Computed values

r2SCAN predicts that CoSc4Zr in C2/m has a magnitude of the Co quadrupole coupling constant of 30.9 MHz and a maximum cobalt nuclear quadrupole resonance (NQR) frequency of 6.57 MHz.
r2SCAN predicts that CuHf4Mn in P4/mmm has a magnitude of the Cu quadrupole coupling constant of 19.7 MHz and a maximum copper nuclear quadrupole resonance (NQR) frequency of 9.84 MHz.
r2SCAN gives ScTaO4 in C2/c a magnitude of the Ta quadrupole coupling constant of 2241 MHz and a maximum tantalum nuclear quadrupole resonance (NQR) frequency of 475 MHz.
r2SCAN gives Al3Au4La2Mg in P-4m2 a magnitude of the Mg quadrupole coupling constant of 3.01 MHz and a maximum magnesium nuclear quadrupole resonance (NQR) frequency of 0.904 MHz.
r2SCAN gives CoGa2Mn in I4/mmm a magnitude of the Co quadrupole coupling constant of 78.0 MHz, a maximum cobalt nuclear quadrupole resonance (NQR) frequency of 16.7 MHz, a zz component of the Ga electric-field-gradient tensor in its principal axis system of -3.44 ×10²¹ V/m², an electric field gradient asymmetry η at the gallium nucleus of 0.00, a magnitude of the Ga quadrupole coupling constant of 14.2 MHz and a maximum gallium nuclear quadrupole resonance (NQR) frequency of 7.11 MHz.
r2SCAN+U gives Cs2O5V2 in C2/m a magnitude of the V quadrupole coupling constant of 10.9 MHz and a maximum vanadium nuclear quadrupole resonance (NQR) frequency of 2.24 MHz.
r2SCAN gives BeO in P6_3/m a magnitude of the O quadrupole coupling constant of 1.02 MHz and a maximum oxygen nuclear quadrupole resonance (NQR) frequency of 0.295 MHz.
r2SCAN predicts that CsHF3 in P21/c has a magnitude of the H quadrupole coupling constant of 0.074 MHz and a maximum hydrogen nuclear quadrupole resonance (NQR) frequency of 0.057 MHz.
r2SCAN gives laurionite (ClHOPb) a magnitude of the Cl quadrupole coupling constant of 4.56 MHz and a maximum chlorine nuclear quadrupole resonance (NQR) frequency of 2.35 MHz.
r2SCAN+U predicts that BiCrWO6 in P42nm has a magnitude of the Cr quadrupole coupling constant of 5.98 MHz, a maximum chromium nuclear quadrupole resonance (NQR) frequency of 3.10 MHz, a zz component of the W electric-field-gradient tensor in its principal axis system of 9.23 ×10²¹ V/m² and an electric field gradient asymmetry η at the tungsten nucleus of 0.46.
r2SCAN predicts that KNaNbOF5 in Pna21 has a magnitude of the Na quadrupole coupling constant of 1.52 MHz, a maximum sodium nuclear quadrupole resonance (NQR) frequency of 0.803 MHz, a zz component of the Nb electric-field-gradient tensor in its principal axis system of -11.6 ×10²¹ V/m², an electric field gradient asymmetry η at the niobium nucleus of 0.13, a magnitude of the Nb quadrupole coupling constant of 89.4 MHz and a maximum niobium nuclear quadrupole resonance (NQR) frequency of 14.9 MHz.
r2SCAN gives B4Ir5La2 in Fmmm a magnitude of the B quadrupole coupling constant of 0.670 MHz and a maximum boron nuclear quadrupole resonance (NQR) frequency of 0.357 MHz.
r2SCAN gives FeIn2Ir2NiTi2 in P-4m2 a magnitude of the In quadrupole coupling constant of 34.0 MHz and a maximum indium nuclear quadrupole resonance (NQR) frequency of 5.25 MHz.
r2SCAN gives BaCuGeNi in R3m a magnitude of the Ni quadrupole coupling constant of 11.0 MHz, a maximum nickel nuclear quadrupole resonance (NQR) frequency of 5.50 MHz, a zz component of the Cu electric-field-gradient tensor in its principal axis system of 7.14 ×10²¹ V/m², an electric field gradient asymmetry η at the copper nucleus of 0.00, a magnitude of the Cu quadrupole coupling constant of 38.0 MHz and a maximum copper nuclear quadrupole resonance (NQR) frequency of 19.0 MHz.
r2SCAN predicts that NiSe4V2 in C2/m has a magnitude of the V quadrupole coupling constant of 2.68 MHz and a maximum vanadium nuclear quadrupole resonance (NQR) frequency of 0.573 MHz.
r2SCAN predicts that Ca2MgSn in P4/mmm has a magnitude of the Mg quadrupole coupling constant of 6.05 MHz, a maximum magnesium nuclear quadrupole resonance (NQR) frequency of 1.81 MHz, a zz component of the Sn electric-field-gradient tensor in its principal axis system of -3.70 ×10²¹ V/m² and an electric field gradient asymmetry η at the tin nucleus of 0.00.
r2SCAN predicts that As2Cu3Na2Rb in R-3m has a magnitude of the Na quadrupole coupling constant of 2.37 MHz, a maximum sodium nuclear quadrupole resonance (NQR) frequency of 1.19 MHz, a zz component of the Cu electric-field-gradient tensor in its principal axis system of -7.73 ×10²¹ V/m², an electric field gradient asymmetry η at the copper nucleus of 0.07, a magnitude of the Cu quadrupole coupling constant of 41.1 MHz and a maximum copper nuclear quadrupole resonance (NQR) frequency of 20.6 MHz.
r2SCAN predicts that BiGeTeO6 in P-31c has a magnitude of the O quadrupole coupling constant of 6.09 MHz and a maximum oxygen nuclear quadrupole resonance (NQR) frequency of 1.78 MHz.
r2SCAN+rVV10 gives CaS6Sr2U in P2_1/c a magnitude of the Ca quadrupole coupling constant of 0.620 MHz, a maximum calcium nuclear quadrupole resonance (NQR) frequency of 0.127 MHz, a zz component of the U electric-field-gradient tensor in its principal axis system of 6.34 ×10²¹ V/m² and an electric field gradient asymmetry η at the uranium nucleus of 0.73.
r2SCAN gives Fe3MnNb2 in P6_3/mmc a magnitude of the Mn quadrupole coupling constant of 13.2 MHz, a maximum manganese nuclear quadrupole resonance (NQR) frequency of 3.97 MHz, a zz component of the Fe electric-field-gradient tensor in its principal axis system of -4.74 ×10²¹ V/m² and an electric field gradient asymmetry η at the iron nucleus of 0.44.
r2SCAN+U predicts that I6NaNp in R-3 has a magnitude of the I quadrupole coupling constant of 443 MHz and a maximum iodine nuclear quadrupole resonance (NQR) frequency of 131 MHz.
r2SCAN gives HfIn2Mg in P4/mmm a magnitude of the In quadrupole coupling constant of 250 MHz and a maximum indium nuclear quadrupole resonance (NQR) frequency of 39.6 MHz.
r2SCAN+rVV10 predicts that BaBr6Zr in C2/m has a magnitude of the Zr quadrupole coupling constant of 1.55 MHz and a maximum zirconium nuclear quadrupole resonance (NQR) frequency of 0.427 MHz.
r2SCAN gives LaScNi2 in R-3m a magnitude of the Sc quadrupole coupling constant of 33.9 MHz, a maximum scandium nuclear quadrupole resonance (NQR) frequency of 7.26 MHz, a zz component of the Ni electric-field-gradient tensor in its principal axis system of 1.90 ×10²¹ V/m², an electric field gradient asymmetry η at the nickel nucleus of 0.00, a magnitude of the Ni quadrupole coupling constant of 7.43 MHz and a maximum nickel nuclear quadrupole resonance (NQR) frequency of 3.72 MHz.